Calculated properties

| Formula | Symmetry | System | Theory | Index of refraction at λ = 480 nm (if hν is below the direct bandgap) | Birefringence Δn at 480 nm for a photon energy below the direct gap |
|---|---|---|---|---|---|
| cadmium indium sulfide | No. 227 | gap: G0W0, wavelength: 480, thickness: 500 | r²SCAN+rVV10 with independent particles and G0W0's gap, at 480 nm | 2.70 | 0.000 |
| spinel magnesium scandium selenide | No. 227 | gap: G0W0, wavelength: 480, thickness: 500 | r²SCAN+rVV10 with independent particles and G0W0's gap, at 480 nm | 2.69 | 0.000 |